DFT results

* (111)-oriented CuO with a clean surface, reaction Cu* + Al(CH3)3(g) → [1 Al in Cu's place, with 1 CH3 adsorbed]* + Cu(CH3)2(g) at a top Cu atom (originally bonded to 3 O), lateral cell area of 1.39 nm²: RPBE//r²SCAN+rVV10 (remark: not checked against measurements; a state may be metastable; electrons also move or pair; its electronic state is in doubt; r2SCAN+rVV10 distorts this crystal's cell) reaction energy of the conversion -0.69 eV
* B-O bond-breaking step in the acid hydrolysis of borosilicate glass by aqueous H3O⁺ (cluster model B(OH)2-OSi(OH)3), 1 further explicit water, etchant at 1 mol/L, associative path: PBE0-D3(BJ)/SMD//B3LYP-D4 (remark: this method missed its lab check; the change with temperature is unreliable; with so few waters the separated reactants lie too high, so the etchant seems too reactive) log10 of the Eyring rate per bond in s⁻¹ (80 °C, 1 mol/L of etchant) 0.8, log10 of the Eyring rate per bond in s⁻¹ (160 °C, 1 mol/L of etchant) 1.5
* α-quartz silicon(IV) oxide, vacancy–carbon defect pair (V_{Si}–C_{Si}), charge -3, spin 1/2, about C1 symmetry, nucleus: Si with 4 O at 1.60 to 1.64 Å, 1.6 Å from the atom with the most spin: HSE06 (remark: HSE06, which gave the structure, may spread the hole too far) net spin on the atom (in its Voronoi cell) 0.005 electrons, net s spin on the atom (in its PAW sphere) -0.004 electrons, net p spin on the atom (in its PAW sphere) -0.003 electrons, net d spin on the atom (in its PAW sphere) 0.008 electrons
* 4H-carborundum, chromium atom occupying a silicon lattice site (Cr_{Si}), 4H polytype, charge +1, spin 1/2, on the hexagonal site of Si, about C1 symmetry, nucleus: Si with 4 C at 1.87 to 1.91 Å, 3.11 Å from the atom with the most spin: r²SCAN on HSE06 geometries net spin on the atom (in its Voronoi cell) 0.012 electrons
* gas-phase dissociation GaCl2(Me-amd) → GaCl(Me-amd) + Cl, Me-amd: N,N'-dimethylacetamidinato: r²SCAN-D4//ωB97X-D3(BJ) (remark: not checked against measurements) bond dissociation energy at 0 K 4.45 eV
* Ge (Fd-3m) with C on 0.463% of the Ge sites (2.0×10²⁰ cm⁻³), periodic array of neutral dopants, at the undoped r2SCAN lattice, no spin-orbit coupling, conduction band edge taken at L: LAK on r²SCAN geometries (remark: not checked against measurements) energy of the conduction valley at Γ relative to the band edge (undoped host) 0.032 eV, change on doping in the energy of the conduction valley at Γ relative to the band edge -0.176 eV, energy of the conduction valley at 0.81 of the way from Γ to X relative to the band edge (undoped host) 0.301 eV, change on doping in the energy of the conduction valley at 0.81 of the way from Γ to X relative to the band edge 0.025 eV
* substitutional Ta on the Al site at the Σ5(310)[001] symmetric tilt grain boundary of CsCl-type NiAl, solute coverage 1.29 atoms/nm²: PBEsol (remark: not checked against measurements) segregation energy from the same sort of site in bulk NiAl (negative if bound) (most stable site) -0.46 eV
* θ-Al2O3 [C2/m], Mg on Al's site next to interstitial H, in its lowest form at each charge: HSE06 (remark: the pair may not be bound; not checked against measurements) lowest principal value of the elastic dipole (positive if it expands the crystal) (charge -2, Fermi level at the valence band top) 12.2 eV, middle principal value of the elastic dipole (positive if it expands the crystal) (charge -2, Fermi level at the valence band top) 13.1 eV, highest principal value of the elastic dipole (positive if it expands the crystal) (charge -2, Fermi level at the valence band top) 18.0 eV
* F-decorated Σ5 (310)[001] symmetric tilt grain boundary in bcc Mo, at interstitial sites, 6.37 atoms nm⁻² of solute: r2SCAN (remark: the solute changed the boundary's structure) shortest F-Mo distance 2.24 Å, Bader charge of the F solute -0.83 e, expansion normal to the boundary, relative to the clean one 0.40 Å
* GaP (gallium monophosphide) [F-43m, no. 216], substitutional Mn on the Ga site at the P-core 30° Shockley partial, Burgers vector 1/6⟨112⟩, line along ⟨110⟩, glide plane (111), core structure: glide set, with its core atoms paired along the line, one defect per 15.4 Å of line: HSE06 on r²SCAN geometries (remark: the same calculation in r2SCAN missed its lab check in Si) binding energy to the dislocation (positive if they attract, charge 0) 0.84 eV
* the reaction CF2O* → CF2* + O* on Ru(0001): RPBE//rev-vdW-DF2 activation barrier from the adsorbed reactant 0.73 eV, energy of the transition state relative to the gas-phase reactant 0.73 eV
* free pair of neutral cadmium and hafnium atoms, lowest-energy electronic solution found, vs. two non-interacting atoms: scalar-relativistic LDA (remark: not checked against measurements) interaction energy (0.4 Å apart) 7731.7 eV, interaction energy (0.45 Å apart) 5335.2 eV, interaction energy (0.5 Å apart) 3759.9 eV, interaction energy (0.6 Å apart) 2018.5 eV, interaction energy (0.7 Å apart) 1151.0 eV, interaction energy (0.8 Å apart) 671.3 eV
* isolated slab with 6 metal-atom layers built from bulk P21/c HfO2 in the (001) orientation, 1×2 lateral cell, bare surfaces: r²SCAN+rVV10 (remark: not checked against measurements) spacing between cation layers 1 and 2 (counted from the surface, mean of both faces) 2.610 Å, spacing between cation layers 2 and 3 (counted from the surface, mean of both faces) 2.614 Å, spacing between cation layers 3 and 4 (counted from the surface, mean of both faces) 2.614 Å
* Al (aluminium) [Fm-3m, no. 225], free-standing [110] nanowire (d = 1 nm), 14 atoms/cell, 300 K, I ∥ wire axis: PBEsol on rescaled r²SCAN geometries (remark: not checked against measurements) ballistic conductance (Fermi level shifted by -0.2 eV) 16.0 G₀, ballistic conductance (Fermi level shifted by -0.1 eV) 16.7 G₀, ballistic conductance (Fermi level shifted by +0.1 eV) 16.3 G₀, ballistic conductance (Fermi level shifted by +0.2 eV) 17.5 G₀
* gas-phase dissociative ionization e⁻ + SiMe3(NiPr2) → SiMe3⁺ + NiPr2 + 2 e⁻: ωB97M-V//ωB97X-D3(BJ) (remark: not checked against measurements) thermochemical threshold energy at 0 K 10.08 eV
* free pair of neutral titanium and bismuth atoms, lowest-energy electronic solution found, vs. two non-interacting atoms: scalar-relativistic Hartree-Fock (remark: not checked against measurements; lacks spin-orbit coupling, which matters here) interaction energy (1.8 Å apart) 11.13 eV, interaction energy (2 Å apart) 5.654 eV, interaction energy (2.2 Å apart) 2.637 eV, interaction energy (2.4 Å apart) 1.129 eV
* HfO2:Ce (Pca2₁, Ce on 12.5% of cation sites), zero external stress, single Hf28Ce4O64 SQS cell, lowest-lying free (unconstrained) switching path found, 32-f.u. cell: PBEsol (remark: not checked against measurements; its saddle is one of uniform reversal) switching barrier 50.9 meV per formula unit
* W(110) (clean surface), MoF6 adsorbed on a full inhibitor layer of butanethiol (bound by BuSH → C4H9* + S* + ½ H2; 2.7 per nm²), less one molecule per cell,, 1.48 nm² supercell, gas pressure 10 Pa: transition-state theory on optB88-vdW//r²SCAN+rVV10 (remark: not checked against measurements; with estimated vibrations) log10 of the equilibrium fractional coverage by the intact molecule, ignoring reactions (400 °C) 0.0
* gas-phase dissociative electron attachment e⁻ + Ga(OEt) → Ga + OEt⁻: B2GP-PLYP-D3(BJ)//ωB97X-D3(BJ) (remark: not checked against measurements) thermochemical threshold energy at 0 K 2.54 eV
* Si [P63/mmc], slip by 1/3[-12-10] on (10-10), between atomic planes 1.11 Å apart, between its closer planes: r2SCAN (remark: not checked against measurements) unstable stacking fault energy (relaxed only along the normal) 2263 mJ/m², fraction of the slip at the energy's maximum (relaxed only along the normal) 0.5, greatest restoring stress (relaxed only along the normal) 34.95 GPa
* Si2N2O [Cmc21], Zn on Si's site, charge +1, spin 3/2, about C1 symmetry, nucleus: O with 1 Si at 1.58 Å and 1 Zn at 1.81 Å, 2.97 Å from the atom with the most spin: DD-PBE0 on HSE06 geometries (remark: not fully relaxed) isotropic ¹⁷O hyperfine coupling a -4.83 MHz, axial ¹⁷O hyperfine coupling b (A∥ = a + 2b) -2.40 MHz, quadrupole coupling eQVzz/h of ¹⁷O -3.87 MHz, net spin on the atom (in its Voronoi cell) 0.043 electrons
* clean Ge(001)-(2×1) with a top layer of Si, reaction PH3(g) → PH2* + H* (dissociative adsorption) at the two atoms of one dimer (bare Si and bare Si), 2.56 nm² slab cell: transition-state theory on RPBE//r²SCAN+rVV10 (remark: r2SCAN+rVV10 missed its lab check on barriers) log10 of the rate of crossing the barrier in s⁻¹ (from the gas at 1 Torr, per free site, 500 °C) 2.2, log10 of the rate constant of crossing the barrier in s⁻¹ (from the adsorbed state, 300 °C) 7.6, log10 of the rate constant of crossing the barrier in s⁻¹ (from the adsorbed state, 400 °C) 8.3, log10 of the rate constant of crossing the barrier in s⁻¹ (from the adsorbed state, 500 °C) 8.9
* single cobalt adatom on Cu(100) whose surface layer is a quarter In: RPBE (remark: the same calculation in r2SCAN+rVV10 missed its lab check on metal adatoms; the adatom is metastable, as it's lower once it enters or rearranges the surface; the added element's arrangement is assumed) adsorption energy from the free atom (negative if bound) -2.504 eV
* SiMe3(OEt) adsorbed on bare TiN(100), coverage 0.86 × 10¹⁴ cm⁻², molecular state: r²SCAN+rVV10 deformation energy of the surface 0.07 eV, deformation energy of the adsorbate 0.15 eV, interaction energy of the deformed adsorbate and surface -1.28 eV, nonlocal dispersion term of the adsorption energy -0.60 eV